Calculated properties

We ran HSE06 ΔSCF on an O atom (bonded to 2 Al at 1.85 to 1.90 Å and 1 Ga at 1.92 Å; 4.5 Å from the defect's centre; 0.8 Å into the amorphous Al2O3 from the interface at the Ga face (0001) of GaN) at an N vacancy (charge +1; 1.5 Å into the GaN from the interface at the Ga face (0001) of GaN) in a stack of Al₂O₃ film on the GaN(0001) substrate (remark: atoms' shifts narrowly missed their lab check; one small model of the interface; the glass has partly ordered; includes a wider rearrangement of the stack; atoms move off their sites) and found that its core-level O 1s binding-energy shift (relative to the same atom without the defect) is 0.11 eV.
We ran r²SCAN on an In atom (bonded to 5 O; 3.34 Å from the defect) at an O vacancy (charge +2; the missing O was bonded to 4 In; nearest metals In at 2.2 Å, In at 2.4 Å, In at 2.6 Å, Ga at 2.7 Å and In at 2.8 Å) in amorphous 2:3:1 indium-gallium-zinc oxide (remark: such values missed their lab check, which had only other elements; a learned potential made the glass) and found that its quadrupole coupling C_Q of ¹¹⁵In is 200 MHz and its field-gradient asymmetry η is 0.87.
We ran HSE06 on r²SCAN geometries on an O atom (bonded to 2 In and 2 Zn; 3.00 Å from the defect) at interstitial H (charge -1; as H on metal; nearest metals Zn at 1.6 Å, Zn at 1.6 Å, In at 2.9 Å, In at 2.9 Å and In at 3.2 Å) in amorphous oxide of In and Zn in the atomic ratio 1:1 (remark: such values missed their lab check; a learned potential made the glass; usually not the lowest form at this charge; includes a lasting rearrangement of the glass) and found that its quadrupole coupling C_Q of ¹⁷O is 2.81 MHz.
When the reaction AlCpI* → AlI* + (Cp)* on Al-terminated D023-ZrAl3(110) is calculated with rev-vdW-DF2 (remark: this method missed its lab check), the activation barrier from the adsorbed reactant is 0.34 eV.
When the O–O complex (Oᵢ–Oᵢ) in baddeleyite (zirconia) (charge +1, at a 3-fold site of O, C1 symmetry, local vibrational mode: the 2nd highest of 2, mainly a stretch of O-O) is calculated with r²SCAN (remark: its lab check passed, but had no case like this), the isotope shift of the harmonic wavenumber (¹⁸O in place of ¹⁶O at both of the defect's O) is -26.2 cm-1 and the isotope shift of the harmonic wavenumber (¹⁸O in place of ¹⁶O at an O 1.47 Å from the defect's O) is -25.1 cm-1.
We ran LC-ωPBE-D3(BJ)/SMD//B3LYP-D4 with no outer waters on the aqueous conversion of [Cr(SO4)2(H2O)4]⁻ (octahedral, quartet, ligand bound by 2 sulfuryl O) to [Cr(SO4)2(H2O)3]⁻ (octahedral, quartet, ligand bound by 3 sulfuryl O) (balanced by liquid water; ligand, in any protonation state: sulfate) (remark: not checked against measurements) and found that its standard Gibbs energy change at 25 °C is 8.2 kJ/mol.
We ran RPBE//r²SCAN+rVV10 on the removal of one surface atom as GaF3(g) on (0001) surface of GaN with an F : top-Ga ratio of 3 : 4, loaded with 5.7 HF/nm² (1.05 nm² cell) (remark: not checked against measurements; a rebuilt layer, which a real surface needn't reach; an upper bound; the polar slab has an unscreened field) and found that its removal energy (at the easiest site found, with any ligands taken from the surface) is 1.53 eV.
We ran PBE0-D3(BJ)//ωB97X-D3(BJ) on the gas-phase ion-pair formation e⁻ + SbH(iPr)2 → SbH(iPr)⁻ + iPr⁺ + e⁻ (remark: not checked against measurements) and found that its thermochemical threshold energy at 0 K is 8.33 eV.
When a Si DB (N_3 back-bonds) with added S near the SiO₂/Si₃N₄ interface (6.8 Å into the amorphous Si3N4 from interface 1) is calculated with HSE06 (remark: one site in one model; the passivant also bonds to other atoms; this method missed its lab check), the isotropic N-14 hyperfine coupling of the atom with the most spin (charge state -2) is 75.2 MHz.
We ran r²SCAN on the Ta-H pair (Ta on Mo's site and interstitial H) in Mo (Im-3m) (108-site supercell, 1.90 Å apart, sharing 2 host neighbours, H beside 3 Mo) and found that its shortest H-Mo distance is 1.82 Å.
When Sb-site In in monoclinic BiSbTe₃ (P2/m) (an ordered alloy) is calculated with r²SCAN+rVV10, the Bader charge of the In atom (defect charge 0) is 0.85 e.
When a Ga atom (bonded to 5 O; 3.96 Å from the defect) at an O vacancy with one H 4.0 Å away (charge -1; as H on metal; the missing O was bonded to 1 In, 1 Ga and 1 Zn; the metals nearest to the vacant site are Ga at 1.4 Å, In at 1.7 Å, Zn at 2.2 Å, Zn at 3.3 Å and In at 3.5 Å) in amorphous InGaZnO₄ is calculated with HSE06 on r²SCAN geometries (remark: such values missed their lab check; a learned potential made the glass; metals trap two of the electrons, and in HSE06 such forms are almost never as stable as charge +1), the quadrupole coupling C_Q of ⁷¹Ga is -10.2 MHz.